Simulation summary

* bare (100) face of TiN, surface Ti atom (bonded to 5 N, and to N of the adsorbate; 0.1 Å below the adsorbate-free surface's top heavy atom) beside intact adsorbed SiH3(NMe2), adsorbate coverage of 0.86 per nm²: r2SCAN+rVV10 shortest Ti–N bond 2.01 Å, distance from Ti to its farthest bonded N neighbor 2.25 Å, interatomic distance of the Ti-N bond (substrate to adsorbate) 2.45 Å
* B–O bond breaking by H2PO4⁻(aq) in the B(OH)F-OSi(OH)3 cluster model of borosilicate glass, explicit solvation by 3 further H2O, 1 mol dm⁻³ etchant, by an associative mechanism: ωB97M-V/SMD//B3LYP-D4 (remark: this method missed its lab check; no saddle was found, so a constrained structure stands in for it) electronic energy of the first transition state (B-O bond formation) relative to the separated reactants -48.5 kJ mol⁻¹
* 4H-SiC (P63mc), Os_Si center, 4H polytype, charge -1, spin 1/2, on the hexagonal site of Si, about Cs symmetry, nucleus: C with 4 Si at 1.88 to 1.90 Å, 4.77 Å from the atom with the most spin: DD-PBE0 on HSE06 geometries isotropic HFCC for ¹³C 14.9 MHz, ¹³C anisotropic hyperfine parameter b (A∥ = a + 2b) 0.67 MHz, spin-up minus spin-down electron count in the atom's Voronoi cell 0.008 electrons
* the reaction CHNH2* → CNH2* + H* on Co/Si-terminated CoSi2(110): optB88-vdW//rev-vdW-DF2 (remark: the same calculation in rev-vdW-DF2 missed its lab check) transition-state energy relative to the adsorbed reactant 0.99 eV
* the aqueous cleavage of the Si-N bond of Si(NHSiH3)(OH)2-NHSiH3 (a cluster model of silicon nitride) by HF2⁻, 3 further explicit waters, etchant at 1 mol/L, associative path: PBE0-D3(BJ)/SMD//B3LYP-D4 (remark: this method missed its lab check; ωB97M-V's Si-N barriers are far below those from measured etch rates) lg(k/s⁻¹) per bond from Eyring theory at 25 °C and c(etchant) = 1 mol/L 2.9
* hexagonal GaN, (Vac_Ga–Mn_Ga) defect complex, charge -3, spin 2, about Cs symmetry, nucleus: Ga with 4 N at 1.92 to 1.96 Å, 3.19 Å from the atom with the most spin, mean of 2 alike: PBEsol on HSE06 geometries (remark: may be spin-contaminated) ⁶⁹Ga quadrupole coupling constant -6.81 MHz, spin-up minus spin-down electron count in the atom's Voronoi cell 0.014 electrons
* amorphous oxide with a metal composition of In:Ga:Zn = 3:2:1, O vacancy with one H 3.3 Å away (charge 0; as H on metal; the missing O was bonded to 1 Ga and 3 Zn; the metals nearest to the vacant site are Ga at 1.7 Å, In at 1.9 Å, Zn at 2.2 Å, Ga at 3.3 Å and In at 3.8 Å): LAK on r2SCAN geometries (remark: not checked against measurements; a learned potential made the glass; this form is never the stable one in HSE06) standard deviation of the full EPR spectrum due to In, Ga and H hyperfine splittings 157.8 mT, square root of the second central moment of the full EPR spectrum due to In, Ga and H hyperfine interactions without the nucleus contributing most 33.8 mT, spin-density participation ratio normalised to a cell of about 170 atoms 0.052
* reaction Rh(acac)(cod)* → Rh(cyclo[CH2CH2CHCHCH2CHCHCH])(acac)* + H* on Rh(111) precovered with 7.6 O per nm², 1.57 nm² cell, acac: acetylacetonate, cod: 1,5-cyclooctadiene: rev-vdW-DF2 (remark: this method missed its lab check on clean surfaces' barriers; the layer rearranges into a higher form than its reference, and a lower one may exist; the layer has a lower arrangement that the search missed; the search may have missed a lower arrangement of the layer) transition-state energy relative to the adsorbed reactant 1.68 eV